Simulation summary

When initially bare anatase TiO2(001), after adsorbing 7.0 HCl per nm² (1.28 nm² cell) is calculated with r2SCAN+rVV10 (remark: a rebuilt layer, which a real surface needn't reach; the starting surface has a lower form), the number of broken back bonds per cell is 3.
We ran r2SCAN+rVV10 on amorphous Si2N2O with 1.7 NH2, 3.4 OH and 3.4 NH per nm², after replacing 3.4 OH per nm² by Br (1.18 nm² surface cell) (remark: one patch of a glass that a learned potential made; the starting surface has a lower form) and found that its number of broken back bonds per cell is 0.
We ran r2SCAN+rVV10 on the Ta(110) surface carrying 4.3 adsorbed oxygen atoms per nm², with no termination before adsorption (0.92 nm² surface cell) and found that its number of broken back bonds per cell is 0.
When (010)-oriented α-MoO3 with 10.8 HBr/nm² adsorbed on a previously adsorbate-free surface (1.29 nm² surface cell) is calculated with r2SCAN+rVV10 (remark: a rebuilt layer, which a real surface needn't reach; the slab may be too thin), the number of broken back bonds per cell is 9.